DFT results

Task: estimate the DFT-r2SCAN result for calcium orthosilicate (Ca$_{2}$SiO$_{4}$) [#186].
Answer: density 2.97 g/cm³, energy above competing phases 239 meV/atom and cohesive energy 5.97 eV/atom
When it is measured, the density is 3.053 g/cm³ (α, single crystal, single-crystal diffraction).